When Al-terminated Ni2Al3(10-11) with an adlayer of CO (slab cell with a surface area of 1.21 nm²) is calculated with rev-vdW-DF2 (remark: not checked against measurements), the average E_ads at 0.8 adsorbates/nm², negative for exothermic adsorption is -1.40 eV, the average E_ads at 4.1 adsorbates/nm², negative for exothermic adsorption is -1.12 eV, the average E_ads at 5.8 adsorbates/nm², negative for exothermic adsorption is -1.06 eV, the average E_ads at 9.9 adsorbates/nm², negative for exothermic adsorption is -0.84 eV and the average E_ads at 12.4 adsorbates/nm², negative for exothermic adsorption is -0.75 eV.